We ran r2SCAN+rVV10 on the reaction Hf(NMe2)4 → Hf(NMe2)3* + NMe2* (Hf(NMe2)4 = tetrakis(dimethylamido)hafnium) at a full inhibitor layer of butylsilane (bound by SiH3(nBu) → SiC4H11* + ½ H2; 4.7 per nm²) on clean W(110) (in-plane cell area 1.48 nm²) (remark: not checked against measurements; from a constrained structure, not a true saddle) and found that its apparent barrier (transition state vs. separated reactants) is 5.08 eV, its barrier height measured from the adsorbed state is 5.70 eV and its transition-state destabilization by the inhibitor (positive if raised), inhibited minus uninhibited surface at their respective best sites is 8.66 eV.

We ran rev-vdW-DF2//r2SCAN+rVV10 on the reaction Ru(acac)2(CO)2 → Ru(acac)(CO)2* + acac* (Ru(acac)2(CO)2 = bis(acetylacetonato)dicarbonylruthenium) on clean Cu(111) (in-plane cell area 1.48 nm²) (remark: r2SCAN+rVV10 missed its lab check on barriers; a higher saddle may lie on the way) and found that its apparent barrier (transition state vs. separated reactants) is -0.90 eV.

We ran optB88-vdW//r2SCAN+rVV10 on the reaction [C8H17S]* + HfCp(NMe2)3 → NMe2* + [C8H17S]Hf(C5H5)(NMe2)2 (HfCp(NMe2)3 = (cyclopentadienyl)tris(dimethylamido)hafnium) at a full inhibitor layer of 1-octanethiol (bound by OctSH → C8H17S* + ½ H2; 5.7 per nm²), less one molecule per cell, on clean Ru(0001) (in-plane cell area 1.57 nm²) (remark: not checked against measurements; from a constrained structure, not a true saddle; the reference layer relaxed to a lower form) and found that its apparent barrier (transition state vs. separated reactants) is 5.19 eV and its barrier height measured from the adsorbed state is 6.00 eV.

When the reaction MoOCl4 → MoOCl3* + Cl* on hydroxylated m-HfO₂(1̄11) (2.3 terminal OH/nm², 2.3 bridging OH/nm²) (in-plane cell area 1.31 nm²) is calculated with HSE06-D3(BJ)//r2SCAN+rVV10 (remark: r2SCAN+rVV10 missed its lab check on barriers; a higher saddle may lie on the way; a lower path may exist; other bonds change too), the apparent barrier (transition state vs. separated reactants) is -2.30 eV.

We ran optB88-vdW//r2SCAN+rVV10 on the reaction Ru(chd)(CO)3 → C9H7O3Ru* + H* (by C-H scission, on the surface's metal atoms; Ru(chd)(CO)3 = tricarbonyl(1,3-cyclohexadiene)ruthenium) at a full inhibitor layer of aniline (bound by aniline → C6H6N* + ½ H2; 4.5 per nm²), less one molecule per cell, on TiN (100), bare (in-plane cell area 1.78 nm²) (remark: not checked against measurements; from a constrained structure, not a true saddle) and found that its apparent barrier (transition state vs. separated reactants) is 1.61 eV, its barrier height measured from the adsorbed state is 2.37 eV and its transition-state destabilization by the inhibitor (positive if raised), inhibited minus uninhibited surface at their respective best sites is 1.77 eV.